formula & symmetry & theory & calculated energy gap [eV] \\
\hline
B2CrMo & Amm2 & M06-SX & 0.0 \\